DFT results

## isolated slab with 6 metal-atom layers built from bulk ferroelectric Pca21 HfO2 in the (001) orientation, polar direction [001], N substituting for lattice O (positive face) and adsorbed H⁺ (negative face), each at 1 per 26 Å² cell
r2SCAN+rVV10 results
remark: not checked against measurements; sensitive to the arrangement of H
E_vac(P+ face) − E_vac(P− face): 0.54 eV

## isolated slab with 6 metal-atom layers built from bulk ferroelectric Pca21 Hf0.5Zr0.5O2 in the (001) orientation, polar axis c, Hf and Zr in alternate planes, with 2 × (OH⁻ added on the positive face and H⁺ added on the negative face) per 26 Å² cell, faces named by its polarization as cut
LDA on r2SCAN+rVV10 geometries results
remark: not checked against measurements; the film left that phase as it relaxed, and what it became depends on the search; sensitive to the arrangement of H
E_vac(P+ face) − E_vac(P− face): 0.00 eV

## isolated slab with 8 metal-atom layers built from bulk ferroelectric Pca21 ZrO2 in the (011) orientation, c as the polar axis, O exchanged for F on the negative surface and F⁻ adsorbed on the positive surface, 1 of each per 1×2 cell of area 76 Å²
LDA on r2SCAN+rVV10 geometries results
remark: not checked against measurements; it may have no barrier to the lower form; only metastable
E_vac(P+ face) − E_vac(P− face): 0.18 eV